{"compound": "Si–Si bond cleavage in the silicon cluster model Si(SiH₃)(OH)₂-SiH₃ by aqueous HO₂⁻ with the O–O bond left intact", "system": "with 3 extra explicit water molecules and 1 M etchant, via an associative route", "method": "DLPNO-CCSD(T)/CBS//B3LYP-D4 plus ωB97M-V/SMD solvation", "remark": "this method missed its lab check; the change with temperature is unreliable", "log10 of the Eyring rate per bond in s⁻¹ (80 °C, 1 mol/L of etchant)": 8.0}
{"compound": "TiN(111) with a complete O monolayer at the would-be N positions and 1/3 ML of H bound to O", "system": "I atom (bonded to Hf; accepting an H bond from O; one of 4 alike) of intact adsorbed HfI4, adsorbate coverage of 1.08 per nm²", "method": "r²SCAN+rVV10", "remark": "an idealized termination", "bond length I-Hf [Å]": 2.83, "hydrogen-bond length from H to its acceptor (accepted from O) [Å]": 2.39, "height above the adsorbate-free surface's top heavy atom [Å]": 2.9}
{"compound": "orthorhombic Sc₂Pt", "space_group": "No. 62", "system": "relaxed using the r2SCAN functional, b the shortest axis and c the longest", "method": "HSE06 + Boltzmann transport with a constant mean free path", "remark": "the same calculation in r2SCAN missed its lab check; so anisotropic that a polycrystal's value can lie far from the mean", "ordinary weak-field Hall coefficient at 295 K (negative if electron-like) (field along a) [×10⁻¹⁰ m³/C]": -0.281, "ordinary weak-field Hall coefficient at 295 K (negative if electron-like) (field along b) [×10⁻¹⁰ m³/C]": 0.803, "ordinary weak-field Hall coefficient at 295 K (negative if electron-like) (field along c) [×10⁻¹⁰ m³/C]": 1.97, "ordinary weak-field Hall coefficient at 295 K (negative if electron-like) (averaged over directions) [×10⁻¹⁰ m³/C]": 0.829}
{"compound": "monoclinic HfO₂", "system": "Sc_Hf–Si_Hf, charge -1, C1 symmetry, atom: the defect's Si, with 4 O as neighbours", "method": "DFT-r2SCAN", "single-atom (Einstein) wavenumber (stiffest axis, with all other atoms held) [cm-1]": 629, "single-atom (Einstein) wavenumber (middle axis, with all other atoms held) [cm-1]": 590, "single-atom (Einstein) wavenumber (softest axis, with all other atoms held) [cm-1]": 521}
{"compound": "alpha-quartz SiO2", "space_group": "P3221", "system": "Ge on Si's site next to interstitial O, charge +2, spin 1, about C1 symmetry, nucleus: O with 2 Si at 1.62 Å, 2.93 Å from the atom with the most spin", "method": "PBEsol on HSE06 geometries", "isotropic ¹⁷O hyperfine coupling a [MHz]": -1.77, "axial ¹⁷O hyperfine coupling b (A∥ = a + 2b) [MHz]": -1.20, "quadrupole coupling eQVzz/h of ¹⁷O [MHz]": -5.01, "net spin on the atom (in its Voronoi cell) [electrons]": 0.013}
{"compound": "TiO₂(110) (rutile, initially clean) following 1:2 O-to-Br exchange of 5.2 O/nm²", "system": "periodic surface cell, 1.15 nm² in area", "method": "r²SCAN+rVV10", "remark": "a rebuilt layer, which a real surface needn't reach; from a provisional projection; sensitive to the slab's thickness", "mean Br-Ti ICOHP (added Br bonded to 2 Ti) [eV]": -2.44, "mean Br-Ti bond order ICOBI (added Br bonded to 2 Ti)": 0.49}
{"compound": "cleavage of the Sn–O bond by HF in water for the Sn(OH)₃-OSn(OH)₃ cluster model of SnO₂", "system": "no further explicit waters, etchant at 1 mol/L, a path on which the metal first binds the new group", "method": "LC-ωPBE-D3(BJ)/SMD//B3LYP-D4", "remark": "this method missed its lab check; the metal has fewer neighbors than in many solids, so may react far more easily than its film; the metal may hold too few waters; ωB97M-V's barriers on metals are below measured ones; forms with a further bridge, which can be much lower, were left out", "Gibbs energy barrier at 25 °C (largest rise from the reactants or any minimum reached first) [kJ/mol]": 64.3, "log10 of the Eyring rate per bond in s⁻¹ (25 °C, 1 mol/L of etchant)": 1.5}
{"compound": "alpha-Al₂O₃", "system": "Fe_Al defect, charge q = 0, 2S = 5", "method": "DFT-r2SCAN", "distance from Fe to O (the 3 nearest O) [Å]": 1.91, "stretching force constant between Fe and O (the 3 nearest O) [eV/Å²]": 9.2, "distance from Fe to O (the 4th to 6th nearest O) [Å]": 2.08, "stretching force constant between Fe and O (the 4th to 6th nearest O) [eV/Å²]": 2.5}
{"compound": "glassy In₂O₃", "system": "O atom (bonded to 4 In; 2.78 Å from the defect) at an O vacancy (charge +2; the missing O was bonded to 4 In; nearest metals In at 2.2 Å, In at 2.5 Å, In at 2.9 Å, In at 3.0 Å and In at 3.6 Å)", "method": "HSE06 on r²SCAN geometries", "remark": "such values missed their lab check; a learned potential made the glass; the sign means little, as η is near 1", "quadrupole coupling C_Q of ¹⁷O [MHz]": -2.77}
{"compound": "diamond (C)", "system": "Agᵢ defect", "method": "G0W0 from r²SCAN + r²SCAN relaxation energies", "remark": "a lower state may be missing; not converged with the cell's size; less sure for a partly filled d or f shell; the host's gap may be too narrow; not checked against measurements", "transition level above valence band (+1/0) [eV]": 2.33, "transition level above valence band (0/-1) [eV]": 3.82}
{"compound": "bare Cu(111)", "system": "reaction Hf(NO3)4 → HfN4O12* (with its ring open) at a full inhibitor layer of acetylacetone (enol) (bound by Hacac → C5H7O2* + ½ H2; 2.7 per nm²), 1.48 nm² cell", "method": "optB88-vdW//r²SCAN+rVV10", "remark": "not checked against measurements; the inhibitors move aside, over an unknown barrier", "transition-state energy (relative to the separated reactants) [eV]": -1.53, "activation barrier (from the adsorbed state) [eV]": 0.08, "reaction energy (from the separated reactants to the adsorbed products) [eV]": -2.96}
{"compound": "amorphous Si3N4 with 4.3 NH2 and 4.3 NH per nm²", "system": "reaction NH2* + aniline → NHPh* + NH3 (surface group's replacement), 1.16 nm² cell", "method": "r²SCAN+rVV10", "remark": "its edge-sharing tetrahedra may be unusually reactive; one patch of a glass that a learned potential made", "length of the new Si-N bond in the product [Å]": 1.72}